Simulation summary

We ran r2SCAN meta-GGA on the YPd₂Cu₂Ag(101) surface [Imm2] and found that its surface energy is 1.46 J/m².
When Ba2BiInO6 [R-3] is calculated with DD-r2SCANH with spin-orbit coupling, the theoretical band gap is 1.82 eV.
We ran r2SCAN meta-GGA on chalcopyrite BeCN2 [I-42d] and found that its density is 3.34 g/cm³, its energy above competing phases is 130 meV/atom and its cohesive energy is 5.71 eV/atom.
When BaZnCl4 [Pnna] is calculated with r2SCAN+U, scaled to measurement, the energy of Mn²⁺'s emission from r2SCAN+U is 2.28 eV.